## Y2AsPO8 in I-4m2
rSCAN results
remark: doubtful: it includes the strain energy of another functional's geometry
energy of mixing ΔE_mix (reference states: YAsO4 and YPO4, both in space group I41/amd): 5.748 meV atom⁻¹